Compound & Case & Theory & Remark & Quadrupole coupling C_Q of ¹⁷O [MHz] & Field-gradient asymmetry η \\
\hline
amorphous InGaZnO4 quenched at 270 K/ps & O atom (bonded to 2 In, 1 Ga and 1 Zn; to 1 In, 1 Ga and 1 Zn without the defect; 2.89 Å from the defect) at an O vacancy holding one H (charge +1; as H on metal; the missing O was bonded to 2 In and 2 Ga; nearest metals Ga at 1.9 Å, In at 2.2 Å, Ga at 2.6 Å, In at 2.8 Å and In at 3.5 Å) & DFT-r2SCAN & such values missed their lab check; a learned potential made the glass & -3.58 & 0.64 \\